{"compound": "wurtzite AlN", "space_group": "P6₃mc, #186", "system": "substitutional ruthenium impurity at the aluminum site, charge -2, spin 3/2, about C3v symmetry, nucleus: N with 4 Al at 1.88 to 1.90 Å, 3.35 Å from the atom with the most spin", "method": "HSE06", "principal component of A(¹⁴N) with the smallest absolute value [MHz]": 1.12, "¹⁴N principal hyperfine coupling constant (middle by magnitude) [MHz]": 1.12, "largest-magnitude principal component of the nitrogen-14 hyperfine interaction [MHz]": 1.92, "core-polarization contribution to the ¹⁴N isotropic hyperfine coupling constant [MHz]": -0.13}